rhombohedral Br$_4$Ca$_3$CdTe$_2$ (R3m, rhombohedral) by Meep, on r²SCAN with the gap of HSE06 -> wire-grid extinction ratio at 193 nm 28.1 dB, wire-grid transmittance at 193 nm 28 %
trigonal C$_3$Cl$_2$Zr$_4$ (P$\bar{3}$m1, trigonal), gap: HSE06, wavelength: 193, period: 100, width: 30, height: 150 by Meep, on r²SCAN -> wire-grid extinction ratio at 193 nm 36.6 dB, wire-grid transmittance at 193 nm 27 %
monoclinic CaO$_4$Sb$_2$ (C2/m, monoclinic), gap: HSE06, wavelength: 193, period: 100, width: 30, height: 150 by Meep, on r²SCAN with the gap of HSE06 -> wire-grid extinction ratio at 193 nm 33.8 dB, wire-grid transmittance at 193 nm 30 %
TaW2B3 (Cmcm) by Meep, on r²SCAN+D4 -> wire-grid extinction ratio at 193 nm 26.3 dB, wire-grid transmittance at 193 nm 31 %
orthorhombic Mg$_8$N$_{16}$Sn$_7$Ti (Pmc2$_1$, orthorhombic) by Meep, on r²SCAN with the gap of HSE06 -> wire-grid extinction ratio at 193 nm 39.9 dB, wire-grid transmittance at 193 nm 26 %
CaYZn4 (Immm) by Meep, on r²SCAN -> wire-grid extinction ratio at 193 nm 11.0 dB, wire-grid transmittance at 193 nm 25 %
tetragonal Ir$_2$NiO$_6$ (P4$_2$/mnm, tetragonal), gap: HSE06, wavelength: 193, period: 100, width: 30, height: 150 by Meep, on r²SCAN -> wire-grid extinction ratio at 193 nm 38.1 dB, wire-grid transmittance at 193 nm 28 %
orthorhombic Ge$_3$LiN$_4$ (Pbca, orthorhombic) by Meep, on r²SCAN+rVV10 with the gap of HSE06 -> wire-grid extinction ratio at 193 nm 34.5 dB, wire-grid transmittance at 193 nm 21 %
triclinic AlBr$_3$Cl$_2$SeTeY$_2$ (P$\bar{1}$, triclinic) by Meep, on r²SCAN with the gap of HSE06 -> wire-grid extinction ratio at 193 nm 42.6 dB, wire-grid transmittance at 193 nm 27 %
monoclinic Cu$_3$O$_4$Ti (C2/m, monoclinic) by Meep, on r²SCAN+U with the gap of HSE06 -> wire-grid extinction ratio at 193 nm 32.9 dB, wire-grid transmittance at 193 nm 28 %
rhombohedral O$_3$SnZr (R$\bar{3}$, rhombohedral), gap: HSE06, wavelength: 193, period: 100, width: 30, height: 150 by Meep, on r²SCAN with the gap of HSE06 -> wire-grid extinction ratio at 193 nm 46.3 dB, wire-grid transmittance at 193 nm 28 %
tetragonal Cu$_2$O$_4$Zr (I4$_1$/a, tetragonal) by Meep, on r²SCAN+U with the gap of HSE06 -> wire-grid extinction ratio at 193 nm 17.7 dB, wire-grid transmittance at 193 nm 40 %